DFT results

With HSE03, we obtain for the (110) surface of Y3ScAg2 in P4/mmm (7.5 Å film) a DOS near E_F (about ±0.2 eV) of 1.085 states/eV per atom. With r²SCAN+SOC, we obtain for a (001)-oriented Hf6CuZn5 surface in Immm (film 20.7 angstroms in thickness) a DOS near E_F (about ±0.2 eV) of 0.699 states/eV per atom. With HSE06, we obtain for a (100)-oriented Fe7Ir surface in I4/mmm (film 8.0 angstroms in thickness) a DOS near E_F (about ±0.2 eV) of 0.381 states/eV per atom and a maximum site-projected spin moment of 3.296 Bohr magnetons. Calculations on the (010) surface of TiWB2 in Pmc21 (9.0 Å film) with rev-vdW-DF2 yield a DOS near E_F (about ±0.2 eV) of 0.515 states/eV per atom. With LDA, we obtain for a (100)-oriented LaAu2GaSn surface in P4/nmm (film 9.1 angstroms in thickness) a DOS near E_F (about ±0.2 eV) of 0.650 states/eV per atom. Calculations on a (10-10)-oriented Ca2VIr3 surface in P6_3/mmc (film 14.2 angstroms in thickness) with r²SCAN+SOC yield a DOS near E_F (about ±0.2 eV) of 0.733 states/eV per atom. With PBEsol, we obtain for a (10-10)-oriented ZrNi2Si surface in P6_3/mmc (film 6.8 angstroms in thickness) a DOS near E_F (about ±0.2 eV) of 0.882 states/eV per atom. With HSE06, we obtain for a (110)-oriented Ag2Cu7 surface in I4/mmm (film 3.9 angstroms in thickness) (remark: doubtful) a DOS near E_F (about ±0.2 eV) of 0.242 states/eV per atom. With r²SCAN+rVV10, we obtain for a (100)-oriented NbCoP surface in Pnma (film 6.1 angstroms in thickness) a DOS near E_F (about ±0.2 eV) of 0.820 states/eV per atom. Calculations on a (100)-oriented HfNi2Si2 surface in P4/nmm (film 3.7 angstroms in thickness) with r2SCAN (remark: doubtful) yield a DOS near E_F (about ±0.2 eV) of 0.622 states/eV per atom. With PBEsol, we obtain for a (11-20)-oriented Hf4AlC2Se surface in P-6m2 (film 8.3 angstroms in thickness) a DOS near E_F (about ±0.2 eV) of 0.558 states/eV per atom. With r2SCAN, we obtain for LaIrRhAs2 in P4/nmm a DOS near E_F (about ±0.2 eV) of 0.664 states/eV per atom. With BEEF-vdW, we obtain for a (100)-oriented Ni2ZrGe2 surface in I4/mmm (film 7.6 angstroms in thickness) a DOS near E_F (about ±0.2 eV) of 0.985 states/eV per atom. With BEEF-vdW, we obtain for the (11-20) surface of Ba5Sr2 in R-3m (10.2 Å film) a DOS near E_F (about ±0.2 eV) of 1.359 states/eV per atom. Calculations on a 2D form of Pt3TaTeSe7 in Pm (2 layers thick) with LDA yield a DOS near E_F (about ±0.2 eV) of 0.383 states/eV per atom. With HISS, we obtain for a (101)-oriented TiTa2Ru5Al2 surface in P4/mmm (film 12.1 angstroms in thickness) a DOS near E_F (about ±0.2 eV) of 0.296 states/eV per atom. Calculations on the (10-10) surface of Sc6RuP2 in P-62m (12.4 Å film) with MGGAC yield a DOS near E_F (about ±0.2 eV) of 0.913 states/eV per atom. With HSEsol+SOC, we obtain for a (100)-oriented CaAuInGa surface in C2/m (film 10.4 angstroms in thickness) (remark: doubtful) a DOS near E_F (about ±0.2 eV) of 0.329 states/eV per atom. With HSE06, we obtain for a (100)-oriented Nb2NiGe2 surface in C2/m (film 12.8 angstroms in thickness) a DOS near E_F (about ±0.2 eV) of 0.331 states/eV per atom. With HISS, we obtain for the (11-20) surface of La2Ni2GeSi in P-6m2 (8.1 Å film) a DOS near E_F (about ±0.2 eV) of 0.701 states/eV per atom. Calculations on a (010)-oriented ScTi2N2 surface in Immm (film 6.2 angstroms in thickness) with PBEsol yield a DOS near E_F (about ±0.2 eV) of 0.645 states/eV per atom. Calculations on the (101) surface of Th2Ge in I4/mcm (4.6 Å film) with HSE06 yield a DOS near E_F (about ±0.2 eV) of 0.695 states/eV per atom. With r2SCAN, we obtain for the (100) surface of KAgF5 in C2/m (4.2 Å film) a DOS near E_F (about ±0.2 eV) of 0.069 states/eV per atom. With PBEsol, we obtain for Hf2CuGe in P2_1/m a DOS near E_F (about ±0.2 eV) of 0.782 states/eV per atom, a polycrystalline shear modulus in the Voigt-Reuss-Hill approximation of 68.82 GPa, a Hill-averaged Young's modulus of 178.8 GPa, a ν_VRH of 0.299, an isotropic aggregate V_P of 4.500 km s⁻¹ and a polycrystalline shear wave velocity of 2.411 km s⁻¹.